Simulation summary

When a 6-atom Pt cluster on the bare GaN(10-10) surface (lowest-energy 2D structure, lying flat) is calculated with r²SCAN+rVV10, the shortest Pt-Pt distance within the cluster is 2.51 Å, the shortest distance to a surface N atom is 1.94 Å, the net Bader charge on the cluster is -0.63 e, the net Hirshfeld spin moment on the cluster is 0.0 μB and the adhesion energy against the free cluster frozen in this shape (positive if bound) is 11.76 eV.

We ran DD-PBE0 on HSE06 geometries on F(i) in bixbyite In2O3 (charge 0, spin 1/2, about C1 symmetry, nucleus: In with 6 O at 2.12 to 2.27 Å, 2.27 Å from the atom with the most spin) (remark: the isotropic part lacks core polarization) and found that its isotropic ¹¹⁵In hyperfine coupling a is -58.6 MHz and its axial ¹¹⁵In hyperfine coupling b (A∥ = a + 2b) is -1.98 MHz.

When the aqueous [Ge(OH)3(H2O)2]⁺ ion (TBPY-5 geometry, singlet spin state) is calculated with ωB97M-V/SMD//B3LYP-D4 with no outer waters, the intrinsic atomic orbital charge on Ge is 1.78 e, the mean intrinsic atomic orbital charge per hydroxide ligand is -0.44 e, the mean intrinsic atomic orbital charge per water ligand is 0.26 e and the intrinsic atomic orbital charge on the most positive H is 0.460 e.

When the reaction SiH2I2 → SiH2I* + I* at a full inhibitor layer of aniline (bound by aniline → C6H6N* + ½ H2; 4.5 per nm²), less one molecule per cell, on bare (100) face of TiN (1.78 nm² periodic slab, gas held at 10 Pa) is calculated with transition-state theory on r²SCAN+rVV10 (remark: not checked against measurements; an unconfirmed saddle; with estimated vibrations), the Arrhenius activation energy of the reaction from the adsorbed state (400 °C) is 0.45 eV, the log10 of the prefactor of the reaction from the adsorbed state in s⁻¹ (400 °C) is 13.3, the log10 of the rate constant of the reaction from the adsorbed state in s⁻¹ (400 °C) is 9.9, the log10 of the reverse rate constant in s⁻¹ (400 °C) is 10.2 and the log10 of the forward rate per site in s⁻¹, ignoring the reverse reaction (400 °C) is 2.2.

When the fragmentation of adsorbed Al(CH3)Cl2 into AlCl2 and CH3 adspecies on Al-terminated Al3Ta(110) is calculated with optB88-vdW//rev-vdW-DF2 (remark: this method puts whole depositions too far uphill), the reaction energy (each species adsorbed separately) is 0.65 eV.

We ran r²SCAN-D4//ωB97X-D3(BJ) on the electron-induced heterolytic cleavage BClI2 → BI2⁺ + Cl⁻ in the gas phase (remark: not checked against measurements) and found that its thermochemical threshold energy at 0 K is 8.14 eV.

When the gas-phase dissociative ionization e⁻ + GaMeI2 → GaI2 + CH3⁺ + 2 e⁻ is calculated with ωB97M-V//ωB97X-D3(BJ) (remark: not checked against measurements), the thermochemical threshold energy at 0 K is 12.71 eV.

When the elementary step SiFCH3* → CH3* + SiF* on Si-terminated IrSi(011) (b < a < c setting) is calculated with RPBE//rev-vdW-DF2, the activation barrier from the adsorbed reactant is 0.92 eV.

When the reaction Hf(MeCp)2Me(OMe) → C14H19HfO* + H* (by C-H scission; Hf(MeCp)2Me(OMe) = methoxo(methyl)bis(methylcyclopentadienyl)hafnium) at a full inhibitor layer of butylphosphonic acid (bound by BuPO3H2 → PC4H10O3* + ½ H2; 5.7 per nm²) on clean (0001) surface of ruthenium (cell footprint 1.57 nm²) is calculated with optB88-vdW//r²SCAN+rVV10 (remark: not checked against measurements; a surface atom is drawn up, over an unknown barrier; from a constrained structure, not a true saddle; the reference layer relaxed to a lower form), the transition-state energy (relative to the separated reactants) is 6.91 eV, the activation barrier (from the adsorbed state) is 7.81 eV and the shift of the transition-state energy by the inhibitor (inhibited less uninhibited surface, each at its best site) is 8.48 eV.

We ran LAK on r²SCAN geometries on an O atom (bonded to 1 In and 2 Ga; 3.48 Å from the defect) at interstitial H (charge +1; as a hydroxyl; nearest metals In at 2.6 Å, In at 2.7 Å, Ga at 2.8 Å, In at 2.8 Å and Ga at 2.9 Å) in amorphous In-Ga oxide (In:Ga = 1:1) (remark: such values missed their lab check; a learned potential made the glass) and found that its quadrupole coupling C_Q of ¹⁷O is 5.70 MHz.

When the reaction AlH3* + RhCl3* → AlH3Cl* + RhCl2* on Al/Rh-terminated RhAl(110) is calculated with rev-vdW-DF2 (remark: this method puts whole depositions too far uphill), the reaction energy (each species adsorbed separately) is -1.14 eV.

We ran B3LYP-D4/C-PCM on the third intermediate in the aqueous cleavage of the Ge-O bond of GeF3-OSiH3 (a cluster model of SiGe's oxide) by H2O2 (keeping its O-O bond) (3 further explicit waters, etchant at 1 mol/L, associative path; at this point: adduct) and found that its Ge-O distance (bond to the leaving group) is 2.010 Å.

When the reaction O-GaEt2* + H2O → O-GaEt(OH)* + C2H6 (co-reactant's ligand exchange; following O-H* + GaEt3 → O-GaEt2* + C2H6; the grafted Ga is bonded to one O and one OH of the surface) on α-cristobalite SiO2(101) with 4.9 single silanols per nm² (1.63 nm² cell) is calculated with ωB97M-V//r²SCAN+rVV10 with a CCSD(T) cluster correction (remark: r2SCAN+rVV10 missed its lab check on barriers), the activation barrier (from the adsorbed state) is 1.41 eV, the transition-state energy (relative to the separated reactants) is 0.56 eV and the reverse barrier (from the adsorbed products) is 1.36 eV.

We ran ωB97M-V//ωB97X-D3(BJ) on the gas-phase dissociative electron attachment e⁻ + SnMe3(OCH2CF3) → SnMe2(OCH2CF3)⁻ + CH3 (remark: not checked against measurements) and found that its thermochemical threshold energy at 0 K is 0.67 eV.

We ran ωB97X-D3(BJ) on gaseous AlF3(py)⁻ (doublet, anion of: trifluoro(pyridine)aluminium) and found that its zero-point energy is 2.604 eV.

When interstitial H in cubic BAs [F-43m] (in its lowest form at each charge) is calculated with DD-r²SCAN (remark: not checked against measurements), the lowest principal value of the elastic dipole (positive if it expands the crystal) (charge +1, Fermi level at the valence band top) is 4.3 eV, the middle principal value of the elastic dipole (positive if it expands the crystal) (charge +1, Fermi level at the valence band top) is 4.4 eV and the highest principal value of the elastic dipole (positive if it expands the crystal) (charge +1, Fermi level at the valence band top) is 12.9 eV.

We ran r²SCAN+rVV10//rev-vdW-DF2 on Ta(HCl)(NH)Cl4 on N-terminated ε-TaN(10-11) (remark: the same calculation in rev-vdW-DF2 missed its lab check) and found that its formation energy (against Ta(s), HCl(g), NH3(g) and H2(g)) is -7.64 eV.

When an O atom (bonded to 1 Ga and 3 Zn; 2.95 Å from the defect) at interstitial H (charge +1; as a hydroxyl; nearest metals Ga at 2.5 Å, Zn at 2.7 Å, In at 2.9 Å, Ga at 3.0 Å and In at 3.0 Å) in low-density a-InGaZnO4 (ρ = 5.24 g/cm³) is calculated with LAK on r²SCAN geometries (remark: such values missed their lab check; a learned potential made the glass), the quadrupole coupling C_Q of ¹⁷O is -3.26 MHz.

When single Pd atom on free-standing ML 1H-MoSe2 with a pair of nearest-neighbour vacant Se columns is calculated with RPBE on r²SCAN+rVV10 geometries (remark: not checked against measurements; leaving the opening costs more), the barrier to pass through the sheet from where it lands is 0.33 eV.

We ran r²SCAN+rVV10 on an individual Ru adatom on Ir(111) in the presence of 0.25 ML of coadsorbed S (remark: not checked against measurements; functionals disagree on its spin; the added element's arrangement is assumed) and found that its hopping diffusion barrier in the easiest direction is 0.515 eV.

We ran r²SCAN+rVV10 on the reaction HfCp2Me2 → Hf(C5H5)2Me* + Me* (HfCp2Me2 = bis(cyclopentadienyl)dimethylhafnium) on hydroxylated m-ZrO2(-111) with 4.5 bridging OH/nm² (cell footprint 1.33 nm²) (remark: this method missed its lab check on barriers; a lower path may exist; includes a rearrangement of the surface) and found that its activation barrier (from the adsorbed state) is 0.58 eV.

We ran B3LYP-D4/C-PCM on the intermediate in the aqueous oxidation of the Si-Si bond of Si(SiH3)2(OH)-SiH3 (a cluster model of silicon) by HO2⁻ (1 further explicit water, etchant at 1 mol/L, multistep oxidation; at this point: adduct) and found that its Si-Si distance (bond to the leaving group) is 2.355 Å.

We ran rev-vdW-DF2//r²SCAN+rVV10 on butanal adsorbed on amorphous Si3N4 with 4.3 NH2 and 4.3 NH per nm² (coverage 0.86 per nm², reacted: its O on 1 Si, 1 of its C on 1 N, inserted into a surface bond, and in the surface 1 Si-N bond opened) (remark: not checked against measurements; one small patch, and a learned potential made the glass; the surface is metastable, as it has a lower form; other products may be lower) and found that its reactive adsorption energy from the gas (negative if exothermic) is -1.49 eV.

When the reaction Mo(CH2CHCH2)4(g) + (CH3)2NNH2(g) → Mo(s) + 11/3 CH3CHCH2(g) + CH3NCH2(g) + HCN(g) is calculated with ωB97M(2) with measured sublimation enthalpies (remark: the same calculation in ωB97M-V missed its lab check), the reaction enthalpy at 298 K is -0.88 eV.